First-principles data

ZnGa2S4 (zinc thiogallate) (P-42m, No. 111), Zn-site vacancy (VZn)
functional: r2SCAN with HSE06 band edges
remark: further charges may be stable
zero-phonon transition energy for electron capture by the q = -1 defect: 1.50 eV
lattice relaxation energy for electron capture by the -1 charge state: 0.63 eV
average vibrational quantum for electron capture by a centre of charge -1: 31 meV
lower-bound Huang-Rhys factor for capture of an electron by the defect with charge -1: 20.7
classical barrier for electron capture by multiphonon emission at a center of charge -1: 0.29 eV
vertical emission energy for radiative electron capture by the -1 state: 0.86 eV

C11H10Cl2CuIN2S2 (P-1), (010) surface, ending in H over S, C and CHS, from the bulk band edges
functional: DFT-HSE06
ionization potential (IP): 4.74 eV

Zr2WO4(PO4)2 (zirconium tungsten phosphate) (Pbcn, No. 60), (010)-oriented surface, outermost layer 2 O, subsurface 2 O (out of WO2), W (out of WO2) and 2 P, from the bulk band edges
functional: DFT-HSE06
CBM depth below vacuum: 5.88 eV

SrxNi1−xO (x = 0.938) (Fm-3m, No. 225), chemically disordered alloy
functional: DFT-r2SCAN
energy of mixing: 44.1 meV per atom
regular solution parameter Ω: 1.505 eV per shared site
net spin magnetic moment per atom: 0.00 μ_B/atom
mass per unit volume: 4.98 g cm⁻³
relative volume of mixing ΔV_mix/V_Vegard: 2.4 %

wurtzite gallium nitride (P63mc, No. 186), Be–Be complex (BeGa–BeGa)
functional: DFT-HSE06
(-/2-) double acceptor level above the valence band: 1.24 eV
(-/2-) double acceptor level below the conduction band: 1.96 eV

Y4P3 (R-3m, No. 166)
functional: r2SCAN+rVV10
calculated band gap: 0.00 eV

BaSb2F12 (barium hexafluoroantimonate) (P-1, No. 2), neutral Ba-site vacancy (VBa), Ba-rich
functional: r2SCAN+rVV10
E_f (unrelaxed): 16.94 eV

Sr1.1Ba1.9V2O8 (R-3m, No. 166), chemically disordered alloy
functional: DFT-r2SCAN
enthalpy of formation: -3.13 eV/atom